Simulation summary

Ba2Sr2SbBr5 (space group Immm) by DFT (r2SCAN) → mean separation ⟨d⟩ between barium and its 6 closest neighbors 3.348 Å
Ba5SrS2Se4 (space group C2/m) by hybrid DFT (HSE06) → mean separation ⟨d⟩ between barium and its 6 closest neighbors 3.261 Å, mean separation ⟨d⟩ between strontium and its 6 closest neighbors 3.200 Å
Ba5SnS6 (space group C2/m) by hybrid DFT (HSE06) → mean separation ⟨d⟩ between barium and its 6 closest neighbors 3.179 Å
Ba2SrMg2As4 (space group C2/m) by DFT (r2SCAN) → mean separation ⟨d⟩ between barium and its 6 closest neighbors 3.428 Å, mean separation ⟨d⟩ between strontium and its 6 closest neighbors 3.239 Å
BaCa2ZnO4 (space group Cmmm) by DFT (r2SCAN) → mean separation ⟨d⟩ between barium and its 6 closest neighbors 2.594 Å
BaSrTaNbO7 (space group P1) by DFT (r2SCAN) → mean separation ⟨d⟩ between barium and its 6 closest neighbors 2.639 Å
Ba2Sr4Se3Te3 (space group C2/m) by DFT (r2SCAN) → mean separation ⟨d⟩ between barium and its 6 closest neighbors 3.360 Å, mean separation ⟨d⟩ between strontium and its 6 closest neighbors 3.286 Å
Ba3SrAsSe2I (space group Pm) by hybrid DFT (HSE06) → mean separation ⟨d⟩ between barium and its 6 closest neighbors 3.369 Å, mean separation ⟨d⟩ between strontium and its 6 closest neighbors 3.289 Å